Simulation summary

Q: What does SevenNet-l3i5 (machine-learned potential) give for MgH₄O₂I₂ (C2/m)?
A: The G_VRH is 3.54 GPa, the Hill-averaged Young's modulus is 9.94 GPa, the isotropic Poisson ratio (VRH) is 0.405, the longitudinal wave speed cL in a polycrystal is 2.743 km/s, the S-wave velocity of the polycrystalline material is 1.098 km/s and the elastic-constant Debye temperature TD is 137.0 K.

Q: What does MACE-MPA-0 (machine-learned potential) give for Pt₄Ir₅CoGd₂ (Immm)?
A: The G_VRH is 76.79 GPa, the Hill-averaged Young's modulus is 204.4 GPa, the max. Γ phonon freq. (computed cell) is 216.6 1/cm, the E_mix (ref. GdIr₃Pt₂ and GdCo₃Pt₂, both P6/mmm) is -5.450 meV per atom, the isotropic Poisson ratio (VRH) is 0.331 and the longitudinal wave speed cL in a polycrystal is 4.270 km/s.

Q: What does PET-MAD-S 1.6 (machine-learned potential) give for TlYSTe (R3m)?
A: The G_VRH is 14.70 GPa, the Hill-averaged Young's modulus is 37.89 GPa, the C11 is 66.11 GPa, the C12 is 19.51 GPa, the C13 is 16.12 GPa and the C33 is 41.27 GPa.

Task: estimate the PET-OMat-S (machine-learned potential) result for Al₃Co₄Si (P4/mmm).
Answer: G_VRH 84.66 GPa, Hill-averaged Young's modulus 220.0 GPa, C11 256.4 GPa, C12 147.5 GPa, C13 154.0 GPa and C33 223.2 GPa

Q: What does PET-MAD-S 1.6 (machine-learned potential) give for Al₆Ru₃TiHf₂ (Imm2)?
A: The G_VRH is 51.34 GPa, the Hill-averaged Young's modulus is 139.3 GPa, the max. Γ phonon freq. (computed cell) is 378.4 1/cm, the E_mix (ref. TiRuAl₂ and HfRuAl₂, both F4̄3m) is -4.709 meV per atom, the isotropic Poisson ratio (VRH) is 0.356 and the longitudinal wave speed cL in a polycrystal is 5.412 km/s.

Task: estimate the SevenNet-l3i5 (machine-learned potential) result for Ga₂SiSe (I4̄2d).
Answer: G_VRH 19.07 GPa, Hill-averaged Young's modulus 51.80 GPa, C11 83.66 GPa, C12 54.49 GPa, C13 48.27 GPa and C33 79.90 GPa

Q: What does PBEsol give for MgTe (Fm-3m)?
A: The G_VRH is 33.53 GPa, the Hill-averaged Young's modulus is 82.25 GPa, the C11 is 100.8 GPa, the C12 is 24.81 GPa, the C44 is 30.84 GPa and the max. Γ phonon freq. (computed cell) is 177.2 1/cm.

Task: estimate the PET-OMAD-S (machine-learned potential) result for HgSiN₂ (I4̄2d).
Answer: G_VRH 58.25 GPa, Hill-averaged Young's modulus 157.7 GPa, C11 231.7 GPa, C12 175.1 GPa, C13 145.1 GPa and C33 226.2 GPa

Task: estimate the PBEsol result for Ga₂CuAuO₄ (P6̄m2).
Answer: G_VRH 60.60 GPa, Hill-averaged Young's modulus 162.7 GPa, C11 250.3 GPa, C12 95.46 GPa and C13 111.1 GPa

Q: What does PET-OMAD-S (machine-learned potential) give for ScLi₂O₂F (P3̄m1)?
A: The G_VRH is 57.09 GPa, the Hill-averaged Young's modulus is 142.8 GPa, the C11 is 246.6 GPa, the C12 is 72.60 GPa, the C13 is 29.41 GPa and the C33 is 145.9 GPa.

Task: estimate the PBEsol result for NaCs₃Te (Pm3̄m).
Answer: G_VRH 3.08 GPa, Hill-averaged Young's modulus 7.97 GPa, C11 17.09 GPa, C12 1.06 GPa and C44 1.41 GPa

Task: estimate the MACE-MPA-0 (machine-learned potential) result for Bi₃AgSe₆ (P1̄).
Answer: G_VRH 9.75 GPa, Hill-averaged Young's modulus 26.63 GPa, isotropic Poisson ratio (VRH) 0.366, longitudinal wave speed cL in a polycrystal 2.557 km/s, S-wave velocity of the polycrystalline material 1.177 km/s and elastic-constant Debye temperature TD 129.2 K

Task: estimate the MACE-MPA-0 (machine-learned potential) result for W₃Nb (P4/mmm).
Answer: G_VRH 123.4 GPa, Hill-averaged Young's modulus 328.1 GPa, C11 549.0 GPa, C12 210.6 GPa, C13 209.0 GPa and C33 539.5 GPa

Task: estimate the HSE06+D3(BJ) result for BiMgSbF₁₂ (P1).
Answer: G_VRH 15.58 GPa, Hill-averaged Young's modulus 36.80 GPa, max. Γ phonon freq. (computed cell) 709.4 1/cm, E_mix (ref. MgBi₂F₁₂ and MgSb₂F₁₂, both P1̄) 0.285 meV per atom and isotropic Poisson ratio (VRH) 0.181

Task: estimate the MACE-MPA-0 (machine-learned potential) result for Pt₄RuFe₃ (I4/mmm) (remark: not the ground state).
Answer: G_VRH 110.4 GPa, Hill-averaged Young's modulus 286.4 GPa, max. Γ phonon freq. (computed cell) 219.0 1/cm, isotropic Poisson ratio (VRH) 0.297, longitudinal wave speed cL in a polycrystal 5.011 km/s and S-wave velocity of the polycrystalline material 2.693 km/s

Task: estimate the HSE12 result for RbCs₅Cl₂Br₄ (C2/m).
Answer: G_VRH 5.87 GPa, Hill-averaged Young's modulus 15.12 GPa, max. Γ phonon freq. (computed cell) 113.5 1/cm, E_mix (ref. Cs₃ClBr₂ and Rb₃ClBr₂, both Immm) 2.964 meV per atom, isotropic Poisson ratio (VRH) 0.287 and longitudinal wave speed cL in a polycrystal 2.403 km/s